[DFT-HSE06] interstitial O near the interface of Al2O3 on cation-terminated In0.5Ga0.5As(001), 0.7 Å into the In0.5Ga0.5As from interface 2, the lower cation-terminated (001) face of In0.5Ga0.5As against Al2O3, bonded to 1 As + 1 In at charge +2, bonded to 1 Al + 1 Ga + 1 In at charge -2 (remark: one site in one model; includes a wider rearrangement of the stack; the defect moves or rebonds away from this site; not converged with the cell's size; its depth differs with its charge; this method missed its lab check): Hubbard U of the defect level, U_eff, with q = 0 as the middle charge state = 1.39 eV
[TASK] In_P in the vicinity of the Al2O3/InP(001) (In-terminated) interface, 4.7 Å into the InP from interface 2, the lower cation-terminated (001) face of InP against Al2O3, at a site bonded to 4 In (remark: one site in one model; includes a wider rearrangement of the stack; not converged with the cell's size; the same calculation in HSE06 missed its lab check): Hubbard U of the defect level, U_eff, with q = +3 as the middle charge state = 0.17 eV, Hubbard U of the defect level, U_eff, with q = +2 as the middle charge state = 0.03 eV
[HISS] Ga_Al centre near the interface of Al2O3-capped Al0.25Ga0.75N(0001), 4.8 Å into amorphous Al2O3 from interface 1 (Ga face, (0001), of Al0.25Ga0.75N), site bonded to 4 O (remark: one site in one model; the same calculation in HSE06 missed its lab check): Hubbard U of the defect level, U_eff, with q = -1 as the middle charge state = -0.83 eV
[DFT-r2SCAN] Si vacancy near the SiO2/Si(111) interface, Si side of interface 1, 1.9 Å in, site bound to 4 Si (remark: one site in one model; a lower electronic state wasn't relaxed; a nearby site is lower; a lower state of another sort isn't counted; the same calculation in HSE06 missed its lab check): Hubbard U of the defect level, U_eff, with q = +1 as the middle charge state = 0.19 eV
[DFT-r2SCAN] a Si vacancy near the interface of SiO2 on 4H-SiC(1-100), 1.0 Å into the 4H-SiC from interface 1, at a site bonded to 3 C + 1 O (remark: one site in one model; the defect moves or rebonds away from this site; includes a wider rearrangement of the stack; not converged with the cell's size; the same calculation in HSE06 missed its lab check): Hubbard U of the defect level, U_eff, with q = +2 as the middle charge state = 0.93 eV
[TASK] Ga_Al centre near the interface of Al2O3-capped GaN(0001), 4.8 Å into amorphous Al2O3 from interface 1 (Ga face, (0001), of GaN), site bonded to 4 O (remark: one site in one model; the same calculation in HSE06 missed its lab check): Hubbard U of the defect level, U_eff, with q = -1 as the middle charge state = -0.40 eV